Computed values

| Compound | Symmetry | Method | Remark | Formation energy per atom [eV atom⁻¹] |
|---|---|---|---|---|
| Ni3Au2CuSn6 | P-31m | HSE | doubtful: it includes the strain energy of another functional's geometry | -0.20 |